Calculated properties

orthorhombic Ba₃Ag₉Al₂ (#71) / r²SCAN / bare Drude plasma energy: 3.55 eV / smallest eigenvalue of the unscreened plasma frequency tensor: 2.58 eV / lowest plasmon energy ħω_pl: 7.57 eV / LSPR quality factor −ε′/ε″ (λ = 633 nm): 0.69 / solar energy absorption of an opaque layer: 35 % / luminous transmittance T_lum for a 10 nm thin film: 38 %